Simulation summary

| crystal | symmetry | case | theory | tensile surface stress τ averaged over in-plane directions [N/m] |
|---|---|---|---|---|
| (110) LaNi2Al3 surface | Cmcm | outermost layer Al, subsurface La | r²SCAN | 1.6 |
| (0001) Y2AuAl6Si4 surface | R-3m | outermost layer Al, subsurface Si | r²SCAN | 1.6 |
| (11-2) Y6As3PSe2 surface | C2/m | outermost layer Y6As3PSe2, subsurface Y6As3PSe2 | r²SCAN | 1.4 |
| (001) SrSb2 surface | P2_1/m | outermost layer Sb, subsurface Sr | r²SCAN+rVV10 | -1.6 |
| (10-10) Mn3Sn2Ge surface | P6/mmm | outermost layer a half-occupied layer of MnGe, subsurface Sn | r²SCAN | 0.6 |
| SrBiSe2F | P4/nmm | (111) surface, ending in half a plane of F over Se | r²SCAN+rVV10 | 0.2 |
| (010) Ba3Au4Ga4 surface | Immm | outermost layer Ba3Au4Ga4, subsurface Ba3Au4Ga4 | r²SCAN | 0.5 |
| BaSrGa3 | Cmcm | (131) surface, ending in Ga over Ga and Ba | r²SCAN | 0.6 |
| (112) TiAl3-type VPt3 surface | - | outermost layer VPt3, subsurface VPt3 | r²SCAN | 2.9 |
| (001) Cu2PtO5 surface | C2/c | outermost layer a half-occupied layer of O, subsurface a half-occupied layer of Pt, a half-occupied layer of O and O | r²SCAN | 0.2 |
| (100) tetragonal magnesium cobalt hydride surface | - | outermost layer 2 H, subsurface Mg2CoH | r²SCAN | 0.1 |
| NdPd2Si2 | I4/mmm | (103) surface, ending in Pd over Si | r²SCAN | 1.0 |
| (101) Ho2SbO2 surface | I4/mmm | outermost layer a half-occupied layer of Sb, subsurface O | r²SCAN | 0.8 |
| (101) ScCu2Si2 surface | I4/mmm | outermost layer a half-occupied layer of Sc, subsurface Cu | r²SCAN | 0.4 |
| Ba4Bi3O10 | I4/mmm | (001) surface, ending in O over Ba | r²SCAN | 0.9 |
| (021) HfAu3 surface | Pmmn | outermost layer HfAu3, subsurface HfAu3 | r²SCAN | 1.8 |